First-principles data

Compound  Case  Theory  Remark  Core-level Rh 3d5/2 binding energy (from the Fermi level, calibrated to one measured line) [eV]  Core-level Rh 3d5/2 binding-energy shift (relative to the substrate's own line) [eV]  Initial-state part of the Rh 3d5/2 shift (relative to the substrate's own line) [eV]  Final-state (screening) part of the Rh 3d5/2 shift (relative to the substrate's own line) [eV]
uncovered (111) face of rhodium  surface Rh atom (bonded to 9 Rh, and to C of the adsorbate; 0.1 Å above the adsorbate-free surface's top heavy atom) beside reacted MgCp2 (split into C5H5Mg (on Rh) and C5H5 (on Rh)), θ = 1.01 nm⁻²  r²SCAN ΔSCF on r²SCAN+rVV10 geometries  its lab check passed, but had no case like this; other products may be lower  307.02  -0.20  -0.41  0.21